r2SCAN gives GaRh₂CaSi in P4/nmm a nearest-neighbour Rh–Si distance of 2.36 Å, a nearest-neighbour Rh–Ga distance of 2.52 Å and a nearest-neighbour Ca–Rh distance of 3.12 Å.
r2SCAN gives Ga₄Ir₄Sr₃ in I4̄3m a nearest-neighbour Ir–Ga distance of 2.42 Å and a nearest-neighbour Sr–Ga distance of 3.18 Å.
r2SCAN gives Nb3Mo2Fe in Cmmm a nearest-neighbour Nb–Fe distance of 2.74 Å and a nearest-neighbour Nb–Mo distance of 2.75 Å.
r2SCAN predicts that PtPd₃ in I4/mmm has a minimum Pd–Pd interatomic distance of 2.77 Å and a nearest-neighbour Pd–Pt distance of 2.77 Å.
r2SCAN+rVV10 predicts that MgCa₃I₂Br₆ in C2/m has a nearest-neighbour Mg–Br distance of 2.64 Å, a nearest-neighbour Ca–Br distance of 2.89 Å and a nearest-neighbour Ca–I distance of 3.05 Å.
r2SCAN predicts that La3PtN in Pnma has a nearest-neighbour La–N distance of 2.58 Å and a nearest-neighbour La–Pt distance of 2.95 Å.
r2SCAN+rVV10 gives Rb₅O₂F in Cmcm a nearest-neighbour Rb–O distance of 2.68 Å and a nearest-neighbour Rb–F distance of 2.80 Å.
r2SCAN predicts that MnNiN₂ in I4̄2d has a nearest-neighbour Mn–N distance of 1.84 Å and a nearest-neighbour Ni–N distance of 1.92 Å.